Computed values

crystal & space group & system & method & remark & result \\
\hline
Ga3SbNAs3 & Amm2, #38 & on the lattice of Ga3AlNAs3 & r²SCAN & - & calculated electronic band gap 0.00 eV \\
Al7P2As3Sb2 & R3m & - & r²SCAN & - & average electron effective mass 0.34 m_e \\
HfTa2 & P-62m, #189 & - & HSE & - & DOS within ~0.2 eV of EF 1.080 states/eV per atom \\
Cd5S4Te & R3m & - & MACE-MPA-0 (machine-learned potential) & - & Hill shear modulus 13.61 GPa; VRH Young's modulus 37.09 GPa; single-crystal elastic constant C11 62.70 GPa; single-crystal elastic constant C12 38.06 GPa; single-crystal elastic constant C13 31.59 GPa; single-crystal elastic constant C33 78.07 GPa \\
SrAu2Ga & R-3m & - & vdW-DF2 & doubtful: it relaxed to a cell whose proportions differ from the given one's by over 8%; without LO-TO splitting & top zone-centre optical mode 110 cm^-1 \\
ordered Cs3Au2Br0.5Cl0.5 & I4/mmm, #139 & - & GW (G₀W₀@r2SCAN) & - & calculated minimum direct energy gap 3.343 eV \\
La3N2 & R-3m, #166 & - & HSE06+D3(BJ) & - & atomic volume 21.6 A^3/atom \\
CsRbPdCl4 & Pmmm, #47 & - & GGA-PBEsol & - & formation energy from the elements -1.44 eV/atom \\
CuPdNi2Ge2 & P4mm & - & GGA-PBEsol & - & atomic volume 13.2 A^3/atom \\
BeZn5SSe5 & Pm, #6 & - & r²SCAN & - & d_min(Be–first shell) 2.165 angstrom; maximum distance from Be to its first-shell neighbors 2.341 angstrom \\
Na2LiAs & P63/mmc, #194 & - & HSE & - & formation energy from the elements -0.59 eV/atom \\
ordered Ge2Te0.5Se0.5S2 & P1, #1 & - & r²SCAN & - & K0 9 GPa \\
AuAlS2 & C2, #5 & - & PET-OMAD-S (machine-learned potential) & - & Hill shear modulus 15.68 GPa; VRH Young's modulus 40.59 GPa; Poisson's ratio (Hill) 0.294; polycrystalline longitudinal sound velocity 3.122 km s⁻¹; transverse wave speed cT in a polycrystalline solid 1.685 km s⁻¹; Debye temperature from elastic constants 200.9 K \\
MnNiCu2 & I-4m2 & - & LAK & doubtful: it includes the strain energy of another functional's geometry & formation energy from the elements -0.05 eV/atom \\
LiYS2 & I-42d, #122 & - & LDA & - & average electron effective mass 0.81 m_e \\
LaHBrI & R3m, #160 & - & r2SCAN+D3(BJ) & - & formation energy from the elements -1.85 eV/atom \\